Computed values

| crystal | space group | case | functional | remark | result | expt. |
|---|---|---|---|---|---|---|
| (110) MoCr2Mn2 surface | I4/mmm, #139 | - | r2SCAN+rVV10 | - | specific surface energy 2.53 J m⁻² | - |
| Pt2MnGa | I4/mmm, #139 | - | r²SCAN | - | shear modulus of elasticity 58 GPa; Young's modulus 157 GPa | - |
| SrZr3N3S2F | Amm2 | - | r²SCAN | - | volume 17.4 Å3/atom | - |
| Ca3Ni5 | P63/mmc | (0001) surface | r²SCAN | - | specific surface energy 0.91 J m⁻² | - |
| Co3Cu5 | R-3m, #166 | - | r²SCAN | - | mass density 9.10 g/cm3; energy above the lowest-energy combination of other phases 97 meV atom⁻¹; E_coh per atom 4.11 eV/atom; D(EF) 0.50 per eV per atom | - |
| FeCrV2O8 | P1, #1 | - | r2SCAN+U | the magnetic order is undecided | net magnetization 0.00 μB per atom | - |
| SbAsS3 | Pnma, #62 | - | r2SCAN+rVV10 | - | mass density 4.11 g/cm3; energy above the lowest-energy combination of other phases 36 meV atom⁻¹; E_coh per atom 3.23 eV/atom | SbAsS3 (getchellite, P21/c): density 4.01 g/cm³ (X-ray density from cell) |
| ZnW2O5 | R3m, #160 | - | r²SCAN | - | mass density 9.47 g/cm3; energy above the lowest-energy combination of other phases 41 meV atom⁻¹; E_coh per atom 5.92 eV/atom; D(EF) 0.12 per eV per atom | - |
| NbFeC2 | R-3m, #166 | - | r²SCAN | - | mass density 7.49 g/cm3; energy above the lowest-energy combination of other phases 412 meV atom⁻¹; E_coh per atom 6.49 eV/atom; D(EF) 0.25 per eV per atom | - |
| AgHf2VO7 | P-3, #147 | spin polarization neglected | r2SCAN+U | - | E_form -2.85 eV/atom | - |
| MnN | P63/mmc, #194 | - | r2SCAN+rVV10 | - | max. atomic moment 3.25 μ_B; volume magnetization μ0M 0.00 T; absolute DOS spin polarization at EF 0.00 %; ferromagnetic stabilization energy relative to the lowest competing magnetic order -306 meV per magnetic atom | MnN (θ, tetragonally distorted rocksalt, I4/mmm): ordered moment 3.3 μB (for Mn, 298 K, neutron powder diffraction) |
| RuWO4 | P-421m | - | HSE06 | - | HSE06 bulk modulus 278 GPa; shear modulus (HSE06) 113 GPa; HSE06 Young's modulus 297 GPa | - |
| Al4GeC2 | Pnma | - | r²SCAN | - | net magnetization 0.00 μB per atom | - |
| HgBe4Se5 | Pna21, #33 | - | r2SCAN+rVV10 | - | volume 18.9 Å3/atom | - |
| FeRuP3 | Pmn21, #31 | - | r2SCAN+rVV10 | - | mass density 6.29 g/cm3; energy above the lowest-energy combination of other phases 21 meV atom⁻¹; E_coh per atom 5.04 eV/atom; D(EF) 0.03 per eV per atom | - |
| CrWO4 | I41md | - | HSE06 | - | theoretical min. direct gap 1.37 eV; mass density 7.84 g/cm3; energy above the lowest-energy combination of other phases 66 meV atom⁻¹ | - |